Computed values

We ran DFT-PBEsol on MnCo2Pb [Fm-3m] and found that its C12 is 145.2 GPa, its C44 is 93.37 GPa, its largest local magnetic moment (spin contribution) is 3.253 μ_B, its polycrystalline Poisson's ratio ν (Hill average) is 0.327, its longitudinal wave velocity of the polycrystalline aggregate is 4.756 km/s and its polycrystalline transverse sound velocity is 2.412 km/s.